Calculated properties

At the r²SCAN level, HfNbAl6 (space group P4/mmm) shows a Hf 5d orbital occupancy per atom of 3.6, a normalized first moment of the occupied Hf 5d projected density of states about E$_{F}$ of -2.13 eV, a Nb 4d orbital occupancy per atom of 4.7, a normalized first moment of the occupied Nb 4d projected density of states about E$_{F}$ of -2.19 eV, an Al 3p orbital occupancy per atom of 2.1 and a normalized first moment of the occupied Al 3p projected density of states about E$_{F}$ of -3.64 eV.